{"formula": "aluminum nitride", "case": "Al-site Y complexed with a missing N atom (Y_Al–v_N), charge -1, spin 1, about Cs symmetry, nucleus: N with 4 Al at 1.91 to 1.95 Å and 1 Y at 2.89 Å, 2.89 Å from the atom with the most spin", "xc": "PBEsol on HSE06 geometries", "remark": "the ground state is unsure", "a_iso(¹⁴N) [MHz]": 9.08, "¹⁴N dipolar HFCC A_dip (A∥ = A_iso + 2A_dip) [MHz]": 0.82, "¹⁴N NQCC [MHz]": 0.42, "site spin magnetisation (Voronoi-cell integration) [electrons]": 0.055}
{"formula": "wurtzite GaN", "sg": "P63mc", "case": "B on Ga's site next to Sc on Ga's site, charge +1, spin 1/2, about Cs symmetry, nucleus: N with 4 Ga at 1.93 to 1.96 Å, 2.98 Å from the atom with the most spin, mean of 2 alike", "xc": "DD-PBE0 on HSE06 geometries", "a_iso(¹⁴N) [MHz]": 3.54, "¹⁴N dipolar HFCC A_dip (A∥ = A_iso + 2A_dip) [MHz]": 2.79, "¹⁴N NQCC [MHz]": 0.18, "site spin magnetisation (Voronoi-cell integration) [electrons]": 0.049}